First-principles data

compound  system  theory  remark  classical hole-capture energy barrier from the crossing of the configuration-coordinate curves, initial charge -2 [eV]
c-elemental silicon  substitutional Al paired with substitutional Al, net spin moment: 1 μB for charge -1, 0 μB for charge -2  DD-r2SCAN  the pair isn't bound at some charges; from an extrapolated curve; such barriers missed their lab check, and real ones can be far lower  2.00